{"formula": "ZnCaSe2", "sg": "Cmmm", "xc": "PBEsol", "hole effective mass mh* harmonically averaged over directions [m₀]": 0.946, "highest zone-center phonon frequency of the computed cell [cm^-1]": 246.8}
{"formula": "PbBeMgGeP4", "sg": "I-4", "xc": "SG4", "hole effective mass mh* harmonically averaged over directions [m₀]": 0.199, "arithmetic mean of the Voigt and Reuss shear moduli [GPa]": 35.29, "Hill-averaged Young's modulus [GPa]": 90.77, "elastic tensor component C11 [GPa]": 102.9, "elastic tensor component C12 [GPa]": 54.73, "elastic tensor component C13 [GPa]": 55.55}
{"formula": "CaZrAs2O8", "sg": "C2/m", "xc": "HSE06", "hole effective mass mh* harmonically averaged over directions [m₀]": 2.382}
{"formula": "Sb2SSeI2", "sg": "Pm", "case": "sheet, 2 layers", "xc": "TASK", "hole effective mass mh* harmonically averaged over directions [m₀]": 1.155}
{"formula": "Al2GaScN4", "sg": "Pm", "xc": "r²SCAN", "hole effective mass mh* harmonically averaged over directions [m₀]": 2.914}
{"formula": "AgCu3Sc4O8", "sg": "Imm2", "xc": "PBEsol", "remark": "doubtful", "hole effective mass mh* harmonically averaged over directions [m₀]": 6.269}
{"formula": "GaAlCuLiSe4", "sg": "I-4", "xc": "PBEsol+D3", "hole effective mass mh* harmonically averaged over directions [m₀]": 0.473, "arithmetic mean of the Voigt and Reuss shear moduli [GPa]": 21.65, "Hill-averaged Young's modulus [GPa]": 57.85, "highest zone-center phonon frequency of the computed cell [cm^-1]": 420.5, "mixing enthalpy with respect to I-42m LiCuAl2Se4 and I-42m LiCuGa2Se4 [meV per atom]": 1.841, "Poisson's ratio νH in the Hill approximation": 0.336}
{"formula": "GaAl4PSb4", "sg": "Imm2", "xc": "r2SCAN+SOC", "hole effective mass mh* harmonically averaged over directions [m₀]": 0.180}
{"formula": "HfZn2SiO6", "sg": "R3", "xc": "HSE06", "remark": "doubtful: two programs disagree under PBEsol", "hole effective mass mh* harmonically averaged over directions [m₀]": 3.131}
{"formula": "VSe2H", "sg": "R3m", "xc": "r²SCAN", "hole effective mass mh* harmonically averaged over directions [m₀]": 1.954}
{"formula": "SnTiHf2S8", "sg": "P2/m", "xc": "SOGGA", "remark": "doubtful: the gap is so narrow that the bands may be inverted", "hole effective mass mh* harmonically averaged over directions [m₀]": 0.833}
{"formula": "Li3Na2FrP2", "sg": "R-3m", "xc": "BEEF-vdW", "hole effective mass mh* harmonically averaged over directions [m₀]": 0.875}
{"formula": "PbBa2F6", "sg": "Immm", "xc": "LDA", "hole effective mass mh* harmonically averaged over directions [m₀]": 3.123}
{"formula": "Ba2Sr2HfSnS8", "sg": "Pm", "xc": "mTASK", "remark": "doubtful", "hole effective mass mh* harmonically averaged over directions [m₀]": 0.947}
{"formula": "NiPdHf2Si2", "sg": "R3m", "xc": "LDA", "hole effective mass mh* harmonically averaged over directions [m₀]": 0.729}
{"formula": "Cs3TaO4", "sg": "I-42m", "xc": "r²SCAN", "hole effective mass mh* harmonically averaged over directions [m₀]": 2.621}